NH4NO3-II: calculated and measured properties

### Formation energy
| source | value | notes |
|---|---|---|
| r2SCAN+rVV10 | -0.566 eV/atom | calculated |
| expt. | -363 kJ/mol, or -0.418 eV/atom | formation enthalpy, II, 291 K |

### Density
| source | value | notes |
|---|---|---|
| r2SCAN+rVV10 | 1.82 g/cm³ | calculated |
| expt. | 1.666 g/cm³ | tetragonal, stable 84 to 125 C |